crystal  symmetry  case  method  remark  DOS within ~0.2 eV of EF [states/eV per atom]
AgCu₇ (1 1 0)  P4/mmm  5.5 Å film  HSE06  doubtful  0.249